With r²SCAN, we obtain for Zn6Mg2Ca in No. 191 a Zn 3d orbital occupancy per atom of 10 and an occupied Zn 3d band centre relative to EF of -7.55 eV.